Simulation summary

compound & case & functional & remark & lg(k/s⁻¹) at 200 °C & lg(k/s⁻¹) at 300 °C & lg(k/s⁻¹) at 400 °C \\
\hline
N migration toward the surface in a ferromagnetic Co(0001) slab & subsurface (up to 2.15 Å deep) → surface, most stable site of each, for the weakest-bound N at 4.2 atoms/nm² (2/cell), others still adsorbed & RPBE + harmonic transition-state theory on rescaled rev-vdW-DF2 geometries and vibrations & not checked against measurements; a lower route may have been missed & 8.4 & 9.2 & 9.7 \\
N penetration into RuAl(110) (Al/Ru termination) & 1.3 × 10¹⁴ N atoms/cm², migration from the most favorable site no deeper than 2.15 Å to the most favorable one 2.15–4.3 Å deep & BEEF-vdW + harmonic transition-state theory on rescaled rev-vdW-DF2 geometries and vibrations & not checked against measurements & -0.9 & 1.5 & 3.3 \\
O penetration into Ti$_{5}$Si$_{3}$(0001) (Si/Ti termination) & O overlayer of areal density 10.4 nm⁻² (5 atoms per cell), most weakly held atom penetrating from its optimal site on the surface to its optimal site no more than 2.15 Å beneath it, remainder left adsorbed & RPBE + harmonic transition-state theory on rescaled rev-vdW-DF2 geometries and vibrations & not checked against measurements; metastable, as a structure with one of the layer's atoms under the surface lies lower; the saddle leads to a state with another adatom moved & 6.2 & 7.4 & 8.2 \\
near-surface H out-diffusion in Mo(111) & weakest-bound adatom at 15.5 H/nm² coverage (8 per cell), other adatoms staying on the surface, most stable site within 2.15 Å below the surface → most stable surface site, tunneling neglected & RPBE + harmonic transition-state theory on rescaled rev-vdW-DF2 geometries and vibrations & not checked against measurements; a lower route may have been missed; rough, as the saddle is mainly a motion of other atoms & 11.5 & 11.8 & 12.0 \\
inward hopping of F at the Si termination of ZrSi$_{2}$(021) & cell axes with c < a < b, adsorbed F at 9.8 nm⁻² (6/cell), least-bound atom only, rest left on the surface, inward from its best surface site to its best site in the top 2.58 Å & r2SCAN+rVV10 + harmonic transition-state theory on rescaled rev-vdW-DF2 geometries and vibrations & not checked against measurements; a whole plane shifted sideways, so it may depend on the slab's size; the saddle leads to a state with another adatom moved & -32.8 & -24.9 & -19.4 \\
nitrogen in-diffusion at W(110) & N overlayer of areal density 10.5 nm⁻² (6 atoms per cell), most weakly held atom penetrating from its optimal site no more than 2.15 Å beneath the surface to its optimal site 2.15 to 4.3 Å beneath it, remainder left adsorbed & rev-vdW-DF2 + harmonic transition-state theory & not checked against measurements & -9.2 & -5.3 & -2.6 \\
outward diffusion of N at the Si-terminated C49-TiSi2(021) surface & axes a < c < b, 1.2 N atoms/nm², from its most stable site up to 2.37 Å deep to that on the surface & r2SCAN+rVV10 + harmonic transition-state theory on rescaled rev-vdW-DF2 geometries and vibrations & not checked against measurements; the real surface would probably be partly covered by its own adatoms & 3.1 & 4.8 & 6.1 \\
near-surface N out-diffusion in Nb(110) & from the preferred subsurface site in the top 2.15 Å to the preferred adsorption site, at 1.6 N atoms per nm² & BEEF-vdW + harmonic transition-state theory on rescaled rev-vdW-DF2 geometries and vibrations & the same calculation in rev-vdW-DF2 missed its lab check & 5.4 & 6.8 & 7.7 \\